Calculated properties

MACE-MPA-0+D3(BJ) (machine-learned potential) run on ordered AlTe₀.₅Se₀.₅ (space group P6̄m2) finished: bulk modulus = 28 GPa
SevenNet-0 (machine-learned potential) run on HgBe₃S₄ (space group P4̄3m), constrained to the Be₃HgSe₄ lattice finished: bulk modulus = 39 GPa